First-principles data

formula & space group & theory & remark & effective mass of electrons [mₑ] \\
\hline
ordered Mg$_{0.5}$Hg$_{0.5}$Te & #31 & rSCAN & - & 0.10 \\
Zr$_{2}$Sc$_{2}$O$_{7}$ & #227 & r2SCAN & - & 0.71 \\
PbTlBr$_{3}$ & #161 & LDA & - & 1.12 \\
Al5AsSb4 & R3m & PBEsol & - & 0.11 \\
GaB$_{2}$P$_{3}$ & #44 & WC & - & 0.32 \\
PbTiBa$_{2}$O$_{6}$ & #38 & LDA & - & 0.54 \\
SrAlSnH & P3m1 & HSE06 & - & 0.27 \\
Al5P3Sb2 & R3m & mBEEF & - & 0.38 \\
Cd$_{2}$MgS$_{3}$ & #156 & LDA & - & 0.15 \\
InSbS$_{3}$ & #36 & rVV10 & - & 0.32 \\
SnCdPb$_{2}$S$_{4}$ & #166 & BEEF-vdW & - & 0.19 \\
Mg5S4Se & I4/mmm & HISS & doubtful & 0.34 \\
ordered AlP$_{0.75}$As$_{0.25}$ & #115 & TASK & - & 0.30 \\
Ga$_{2}$InNaS$_{4}$ & #87 & PBEsol & - & 0.43 \\
LuK$_{2}$RbBr$_{6}$ & #146 & r2SCAN+SOC & - & 0.39 \\
InNaCs$_{2}$Br$_{4}$ & #10 & r2SCAN & - & 0.63 \\